DFT results

Q: What does r2SCAN meta-GGA give for an O atom (bonded to 1 In, 1 Ga and 2 Zn; 2.67 Å from the defect) at an O vacancy holding one H (charge +1; as H on metal; the missing O was bonded to 3 In and 1 Zn; nearest metals In at 1.8 Å, In at 2.5 Å, In at 2.8 Å, In at 2.9 Å and Zn at 3.0 Å) in a-InGaZnO₄ at a low density of 5.53 g/cm³ (remark: not checked against measurements; a learned potential made the glass; without the cell's charged background, about 0.2 eV higher per unit of positive charge; with the core hole its sign may differ)?
A: The initial-state ΔBE(O 1s) vs. the O mean in the defect-free film is 0.14 eV and the O 1s binding energy shift in the initial-state approximation, relative to the same atom without the defect is -0.44 eV.